First-principles data

Crystal; Space group; System; Method; Remark; Result
MFM capacitor at 0 V (ferroelectric: tetragonal P4mm KNbO3 (001), both electrodes: V (001)); -; 16 cation planes thick, ending in NbO2 below and KO above, bcc V strained to fit the film, abrupt single-domain model, polarized away from the top interface, reached by spontaneous reversal from the opposite polarity; HSE06 band edges on the r2SCAN+rVV10 line-up; "this method missed its lab check; the electrode is strained by up to 5.8%; sensitive to the k-mesh; carriers spilled into the film in r2SCAN+rVV10, so barriers and fields reflect a pinned band edge, not the interface"; "electron injection barrier at the electrode from which the polarization points away -0.15 eV; φ_Bn at the interface where P points from the film into the electrode -0.01 eV; Schottky barrier for holes Φ_Bp (P away from the contact) 3.07 eV; p-type Schottky barrier with polarisation pointing towards the interface 2.92 eV"
hydroxylated (101) surface of α-cristobalite SiO2, 4.9 OH nm⁻², all single silanols; -; "reaction O-Ta(NMe2)4* + O → O-Ta(NMe2)3(NMeCH2)* + OH (hydrogen abstraction by a radical; following O-H* + Ta(NMe2)5 → O-Ta(NMe2)4* + HNMe2; the grafted Ta is bonded to one O of the surface), slab model with a 1.63 nm² lateral cell"; ωB97M-V//r2SCAN+rVV10; "not checked against measurements; other bonds change too"; E_rxn (separated products vs. separated reactants) -0.75 eV
one adsorbed Zr atom on an Ir(111) substrate; -; -; r2SCAN+rVV10; this method missed its lab check on metal adatoms; adatom binding energy relative to the free atom (negative = bound) -7.747 eV
initially bare Cu(111), then modified (added O: 9.1 per nm²); -; recoil ejection of O from the surface, kick along the outward normal to the O atom, which has 4 O-Cu bonds to the surface and lies 1.45 Å below the highest atom, 0.66 nm² cell at 0 K, one trajectory after a recoil of 7.426 eV; r2SCAN molecular dynamics; -; "normal component of the O kinetic energy after 57.93 fs 1.21 eV; normal component of the O kinetic energy after 70.76 fs 0.98 eV; normal component of the O kinetic energy after 86.72 fs 0.87 eV"
m-zirconia; -; C_O–Hf_Zr complex, charge +3, spin 1/2, on the O site with 3 Zr at a mean 2.09 Å, about C1 symmetry, nucleus: Zr with 7 O at 2.09 to 2.23 Å, 2.92 Å from the atom with the most spin; HSE06 hybrid DFT; the isotropic part lacks core polarization; anisotropic component (A∥ − A_iso)/2 of the ⁹¹Zr hyperfine tensor -1.84 MHz
H-terminated 4H-SiC(11-20); -; "reaction Al(CH3)3(g) + H* → Al(CH3)2* + CH4(g) (exchange with a surface group; the two bonds swap partners) at a surface Si atom, simulation box cross-sectional area: 1.07 nm2"; rev-vdW-DF2//r2SCAN+rVV10; not checked against measurements; "activation energy from the adsorbed state 1.57 eV; TS energy relative to isolated reactants 0.94 eV; reverse barrier from the adsorbed products 1.36 eV; overall barrier E_b (biggest climb from any state to a downstream state, up to and including desorption) 1.57 eV"
substitutional Pd on the Ru site in amorphous Ru80P20; -; mean across local environments, one per site; r2SCAN meta-GGA; "not checked against measurements; a learned potential made the glass; sites were chosen for an easy hop of the host's atom"; "binding energy to a neighboring Ru vacancy (positive = attractive) 0.26 eV; E_m into a neighbouring V_Ru 0.78 eV"
InGaZnO4; P2/m; W on In's site, Ga and Zn ordered in rows, charge +1, spin 1, on the In site with 6 O at a mean 2.19 Å, about C2h symmetry, nucleus: In with 6 O at 2.14 to 2.24 Å, 3.33 Å from the atom with the most spin, mean of 4 alike; HSE06 hybrid DFT; "sensitive to the k-mesh; the isotropic part lacks core polarization"; "principal ¹¹⁵In hyperfine coupling constant of smallest magnitude 231 MHz; indium-115 hyperfine tensor eigenvalue with the second-largest absolute value 232 MHz; ¹¹⁵In hyperfine A-tensor eigenvalue with the largest absolute value 240 MHz"